Calculated properties

MACE-MPA-0 (machine-learned potential) predicts that tetragonal AlGa2P3 (I-4m2, tetragonal) has a heat of formation of -0.5 eV/atom.